DFT results

According to GGA-PBEsol, tetragonal CsMgBi in P4/nmm has a CBM effective mass of 0.08 m_0.
According to SevenNet-l3i5 (machine-learned potential), tetragonal Ti$_2$MoNi in P4/mmm (remark: without LO-TO splitting) has a highest optical phonon frequency at Γ of 260 1/cm.
According to r²SCAN, the (110) surface of MgIrRhAl in F-43m (10.7 Å film) has an avg. NN distance r$_{NN}$ of 2.575 Å, a film thickness t from the outermost nuclear positions of 9.051 Å and a smallest interatomic separation of 2.542 Å.
At the r²SCAN level, a hexagonal SrCuSb(11$\bar{2}$0) slab in P6$_3$/mmc (6.7 Å film) shows an E$_{vac}$ − E$_{VBM}$ of 3.9 eV.
At the BEEF-vdW level, orthorhombic calcium scandate in Cmcm (remark: doubtful: it includes the strain energy of another functional's geometry) shows an E$_f$ of -3.5 eV per atom.
At the r²SCAN+rVV10 level, a Ta-for-Zr substitution in tetragonal Mg$_2$ScZrAu$_2$Ag$_2$ in P$\bar{4}$m2 (1 in 4) (remark: doubtful: it includes the strain energy of another functional's geometry) shows a ΔE$_{sub}$ of 1.7 eV.
According to DFT-LDA, a (001) slab of AlSn$_4$ (about 13 Å thick, with Pb for the outermost Sn) has a DOS within ~0.2 eV of E$_F$ of 0.453 states/eV per atom.
At the HSE level, tetragonal CoMg$_2$In$_2$ in P4/mmm shows an E$_f$ of 0.2 eV per atom.
According to rev-vdW-DF2, an As-for-S substitution (site 3 of 3) in trigonal TiPtS$_3$Te in P3m1 (16.7% As) has a DOS within ~0.4 eV of E$_F$ of 0.514 states/eV per atom.
At the r²SCAN level, a neutral Ir vacancy in orthorhombic IrRh$_3$ in Pmmm (32-atom cell) shows a DOS within ~0.4 eV of E$_F$ of 1.203 states/eV per atom.
According to r²SCAN, monoclinic VPt$_4$Pd$_2$ in C2/m has a smallest interatomic separation of 2.682 Å.
At the GGA-PBEsol level, an atomically thin sheet of Fe$_2$NiTe$_2$ shows a lattice parameter a of 4.551 Å, a lattice constant b of 5.937 Å and a separation of the outermost nuclei along the surface normal of 3.730 Å.
At the DFT-LDA level, Sn substituting for Pt in PtIn2 in Fm-3m (1 in 8) shows a DOS within ~0.4 eV of E$_F$ of 0.384 states/eV per atom.
At the r²SCAN+rVV10 level, a rhombohedral HgSnBi$_2$(11$\bar{2}$0) slab in R$\bar{3}$m (8.8 Å film) shows a DOS within ~0.2 eV of E$_F$ of 0.592 states/eV per atom.
At the HLE16 level, a Te-for-S substitution in trigonal SnPt$_2$SSe$_5$ in P3m1 (1 in 4) shows a calculated HOMO-LUMO energy gap ΔE$_{HL}$ of 0.094 eV.
At the SG4 level, neutral Au on the Sc site in tetragonal ScPtAu in I4mm (27-atom cell) shows a DOS within ~0.4 eV of E$_F$ of 0.455 states/eV per atom.
At the GGA-PBEsol level, InBiTe in Pnma shows a volume of 33 Å³/atom.
At the r²SCAN level, an As-for-Si substitution in MnP-type palladium monosilicide (1 in 16) shows a lattice parameter a of 5.611 Å, a lattice constant b of 3.452 Å, a cell parameter along the c axis of 6.156 Å, a mean dopant–neighbour distance over the 8 closest atoms of 2.644 Å and a relative change in volume per atom of 0.983 %.
At the GGA-PBEsol level, a neutral B vacancy (site 1 of 2) in InAlB2N4 in Pm (32-atom cell) (remark: doubtful: the moment doesn't fit the electron count, so bands are partly filled on this k-mesh) shows a total magnetization of the cell of 2.81 μ_B and a maximum atom-resolved spin moment of 0.439 μ_B.
According to r²SCAN, an Ir-for-Pt substitution in rhombohedral SrMg$_2$Pt in R3m (1 in 8) has a DOS within ~0.4 eV of E$_F$ of 0.542 states/eV per atom.
At the HSE level, a tetragonal Mo$_3$Cr$_4$(110) slab in I4/mmm (8.4 Å film) shows a DOS within ~0.2 eV of E$_F$ of 0.617 states/eV per atom.
According to SevenNet-l3i5 (machine-learned potential), a tetragonal Hf$_2$NbAg(110) slab in P4/mmm (4.8 Å film) has a surface formation energy of 1.3 J/m2.
At the r²SCAN+SOC level, Pb substituting for Ag in Pt9AgCu2 in P4/mmm (1 in 4) shows a DOS within ~0.4 eV of E$_F$ of 0.837 states/eV per atom.
According to DFT-LDA, ZrNbAlC in P-6m2 has a DOS within ~0.4 eV of E$_F$ of 0.393 states/eV per atom.